Simulation summary

r²SCAN+U predicts that VMoF6 (R-3) has a pressure coefficient dω/dp of the highest optical phonon of -0.7 cm-1/GPa, a mode Grüneisen parameter γ of the highest optical phonon of -0.03, a smallest Gruneisen parameter of phonon modes at 50 cm-1 and above of -0.15 and a bulk modulus of 27 GPa.
DFT-r2SCAN gives monoclinic Al3O4F (Cc) (for T = 600 K) a 50% quantile of the κL-weighted phonon frequency distribution of 131 1/cm and a 90% quantile of the κL-weighted phonon frequency distribution of 393 1/cm.
DFT-r2SCAN predicts that trigonal CaMn2P2 (P-3m1) (for T = 300 K) has a 50% quantile of the κL-weighted phonon frequency distribution of 72 1/cm and a 90% quantile of the κL-weighted phonon frequency distribution of 140 1/cm.
r²SCAN+rVV10 predicts that tetragonal Ag2ScInSe4 (I-4) has a root-mean-square displacement of selenium along the c axis at 298 K of 0.180 Å and an rms vibrational amplitude of selenium in a direction perpendicular to c at 298 K of 0.167 Å.
DFT-r2SCAN gives monoclinic Ca2SnMoO6 (P2_1/c) an rms vibrational amplitude of calcium along a single axis at T = 298 K of 0.082 Å, an rms vibrational amplitude of tin along a single axis at T = 298 K of 0.055 Å, an rms vibrational amplitude of molybdenum along a single axis at T = 298 K of 0.055 Å and an rms vibrational amplitude of oxygen along a single axis at T = 298 K of 0.082 Å.
r²SCAN + spin-orbit coupling predicts that Na2PdSe2 (Cmc21) (remark: The undoped crystal's own electrons and holes change the coefficient by 10 μV/K or more up to 10¹⁹ per cm³ at 900 K, and the second set's often at heavier doping and lower temperature too. Those values, of which some even have their sign reversed, hang on the gap, and on giving electrons and holes the same relaxation time. r2SCAN usually makes a gap too narrow. HSE06 gives these bands a gap of 1.54 eV) has an intrinsic Seebeck coefficient along the a axis at 600 K of -631 μV/K, an intrinsic Seebeck coefficient along the a axis at 900 K of -418 μV/K, an intrinsic Seebeck coefficient along the b axis at 600 K of 310 μV/K, an intrinsic Seebeck coefficient along the b axis at 900 K of 184 μV/K, a thermoelectric power of the undoped crystal parallel to the c axis at 600 K of -162 μV/K and a thermoelectric power of the undoped crystal parallel to the c axis at 900 K of -212 μV/K.
DFT-r2SCAN gives rhombohedral Ba6Y2W3O18 (R-3m) an averaged Ba self-IFC of 90 N/m, an averaged Y self-IFC of 268 N/m, an averaged W self-IFC of 638 N/m and an averaged O self-IFC of 190 N/m.
r²SCAN+rVV10 gives tetragonal Ag2InGaSe4 (I-4) a root-mean-square displacement of selenium along the c axis at 298 K of 0.151 Å and an rms vibrational amplitude of selenium in a direction perpendicular to c at 298 K of 0.134 Å.